Simulation summary

monoclinic EuCl₃ (P2₁/m, #11) | r2SCAN+rVV10 | magnetisation 0.71 T
orthorhombic Fe₃Ni₂Rh (Cmmm, #65) | r2SCAN meta-GGA | magnetisation 1.79 T | spin polarisation at Fermi level -59 %
hexagonal Y₆TiBi₂ (P-62m, #189) | r2SCAN+rVV10 | magnetisation 0.022 T | spin polarisation at Fermi level -19 %
cubic Mn₂TiSi (Fm-3m, #225) | r2SCAN meta-GGA | magnetisation 0.49 T | spin polarisation at Fermi level -100 %
C28H30MnN6O8S2 (P-1) | r2SCAN+rVV10 | magnetisation 0.077 T
orthorhombic K₃FeO₄ (Pnma, #62) | r2SCAN+U | magnetisation 0.26 T
hexagonal La₁₀Ga₃Ge₃ (P-62m, #189) | r2SCAN meta-GGA | magnetisation 0.017 T | spin polarisation at Fermi level 4 %
tetragonal Sc₂MgCo₂ (P4/m, #83) | r2SCAN meta-GGA | magnetisation 0.14 T | spin polarisation at Fermi level 34 %
cubic VFe₂Co (F-43m, #216) | r2SCAN meta-GGA | magnetisation 1.42 T | spin polarisation at Fermi level 56 %
monoclinic Ba₂NpAmO₆ (C2/m, #12) | r2SCAN+U | magnetisation 0.55 T
tetragonal PbLaPaO₂ (I4mm, #107) | r2SCAN meta-GGA | magnetisation 0.10 T | spin polarisation at Fermi level 71 %
cubic HfFeSb (F-43m, #216) | r2SCAN meta-GGA | magnetisation 0.20 T | spin polarisation at Fermi level -100 %
orthorhombic Sr₈As₃P₂ (Cmmm, #65) | r2SCAN+rVV10 | magnetisation 0.025 T | spin polarisation at Fermi level 47 %
orthorhombic Sc₃FeC₄ (Immm, #71) | r2SCAN meta-GGA | magnetisation 0.065 T | spin polarisation at Fermi level -4 %
monoclinic ZrTiN (C2/m, #12) | r2SCAN meta-GGA | magnetisation 0.076 T | spin polarisation at Fermi level -3 %
rhombohedral LiPtF₆ (R-3, #148) | r2SCAN meta-GGA | magnetisation 0.12 T | spin polarisation at Fermi level -100 %
Pu3Pd4 (R-3) | r2SCAN meta-GGA | magnetisation 1.24 T | spin polarisation at Fermi level 63 %
tetragonal EuHAt (P4/nmm, #129) | r2SCAN+rVV10 | magnetisation 1.03 T
monoclinic Bi₃(O₂)(PO₄)₃ (C2, #5) | r2SCAN meta-GGA | magnetisation 0.083 T
rhombohedral CrS₂ (R-3m, #166) | r2SCAN+rVV10 | magnetisation 0.51 T | spin polarisation at Fermi level 70 %
CeBeGeH (P4/nmm) | r2SCAN meta-GGA | magnetisation 0.19 T | spin polarisation at Fermi level 58 %
orthorhombic TiFe₃Co₄ (Pmmm, #47) | r2SCAN meta-GGA | magnetisation 1.87 T | spin polarisation at Fermi level 4 %
Gd2Ni2Cu (Immm) | r2SCAN meta-GGA | magnetisation 1.93 T | spin polarisation at Fermi level 4 %
CuRhVS4 (Imma) | r2SCAN meta-GGA | magnetisation 0.11 T | spin polarisation at Fermi level 47 %